r2SCAN with HSE06's shift predicts that amorphous Hf₂₈Ti₂.₆Ta₂.₃O₆₇.₁ (remark: a learned potential made the glass) has a theoretical Tauc gap of 4.68 eV and an optical constant n at 633 nm of 2.114.